Computed values

| formula | symmetry | system | theory | remark | result |
|---|---|---|---|---|---|
| magnesium cadmium zinc oxide (Mg2CdZnO4) | #121 | V_O defect | HSE06 | further charges may be stable | transition level ε(+2/+1) measured from the VBM 1.59 eV; transition level ε(+2/+1) measured down from the CBM 1.40 eV; transition level ε(+1/0) measured from the VBM 1.76 eV; transition level ε(+1/0) measured down from the CBM 1.22 eV |
| AgCdCuS4Si | #82 | V_S defect | r2SCAN with HSE06 band edges | - | transition level ε(+2/0) measured from the VBM 0.39 eV; transition level ε(+2/0) measured down from the CBM 1.72 eV; transition level ε(0/−1) measured from the VBM 1.93 eV; transition level ε(0/−1) measured down from the CBM 0.18 eV |
| yttrium scandium nitride (YSc5N6) | #12 | H_i defect | r2SCAN with HSE06 band edges | - | transition level ε(+1/0) measured from the VBM 0.95 eV; transition level ε(+1/0) measured down from the CBM 0.00 eV |
| bismuth tungsten oxide (Bi2W2O9) | #60 | O_i defect | r2SCAN with HSE06 band edges | further charges may be stable | transition level ε(+1/0) measured from the VBM 1.13 eV; transition level ε(+1/0) measured down from the CBM 2.44 eV; transition level ε(0/−2) measured from the VBM 2.08 eV; transition level ε(0/−2) measured down from the CBM 1.49 eV |
| Mg2SiO4 | Fd-3m | interstitial Si | HSE06 | further charges may be stable | transition level ε(+4/+2) measured from the VBM 3.08 eV; transition level ε(+4/+2) measured down from the CBM 3.90 eV; transition level ε(+2/+1) measured from the VBM 4.27 eV; transition level ε(+2/+1) measured down from the CBM 2.71 eV; transition level ε(+1/0) measured from the VBM 5.00 eV; transition level ε(+1/0) measured down from the CBM 1.98 eV |
| rutile GeO2 | #136 | As_Ge-H_i complex | PBE0 | - | transition level ε(+2/0) measured from the VBM 3.38 eV |
| monoclinic HfO2 | P21/c | Ca on Hf's site next to Mg on Hf's site | PBE0 | the host may rearrange around Ca_Hf–Mg_Hf(0); the host may rearrange around Ca_Hf–Mg_Hf(-2) | transition level ε(0/−2) measured from the VBM 1.73 eV |
| Al2Se2Te | #109 | V_Al defect | HSE06 | - | transition level ε(+1/0) measured from the VBM 0.82 eV; transition level ε(+1/0) measured down from the CBM 2.47 eV; transition level ε(0/−1) measured from the VBM 0.87 eV; transition level ε(0/−1) measured down from the CBM 2.42 eV; transition level ε(−1/−3) measured from the VBM 1.86 eV; transition level ε(−1/−3) measured down from the CBM 1.43 eV |
| Ca3Ga2N4 | C2/c | Si on Ga's site | DD-RSH-CAM | further charges may be stable | transition level ε(+1/−1) measured from the VBM 3.49 eV; transition level ε(+1/−1) measured down from the CBM 0.04 eV |
| AsS | #60 | N_S defect, 8d: 0.11, 0.39, 0.54 | HSE06 | - | transition level ε(0/−1) measured from the VBM 0.06 eV; transition level ε(0/−1) measured down from the CBM 1.15 eV |
| strontium terbium aluminum selenide (Sr2TbAlSe5) | #36 | V_Tb defect | r2SCAN+rVV10 with HSE06 band edges | further charges may be stable; 4f levels left out | transition level ε(−2/−3) measured from the VBM 1.47 eV; transition level ε(−2/−3) measured down from the CBM 0.99 eV |
| CdSiAsP | I212121 | P vacancy | DD-RSH-CAM | further charges may be stable | transition level ε(−1/−2) measured from the VBM 1.70 eV; transition level ε(−1/−2) measured down from the CBM 0.15 eV |